Calculated properties

Calculations on CsBiSSe (R3m) (-0.8% biaxial strain in the (0001) plane) with PBEsol yield a conduction-band effective mass of 0.19 mₑ.
Calculations on As2 Cu3 K1 Rb2 (R-3m, #166) with HSE06 yield a volumetric mass density of 4.189 g/cm3, a mean distance to the closest neighbouring atom of 2.812 Å, a unit-cell parameter a of 6.036 Å, a c-axis lattice parameter of 20.75 Å and a mean distance between the arsenic site and the 3 closest atoms of 2.350 Å.
Calculations on Fe1 Mn1 Si2 (Fm-3m, #225) with PBEsol+DMFT yield a maximum dynamically screened moment of a d shell in the paramagnetic state of 0.231 μB, a highest instantaneous on-site magnetic moment of the d electrons of 1.758 μB and a mass enhancement factor of 1.298.
With SevenNet-0 (machine-learned potential), we obtain for BaAl2SnO6 (P4/mmm) (remark: without LO-TO splitting) a top zone-centre optical mode of 775 cm-1.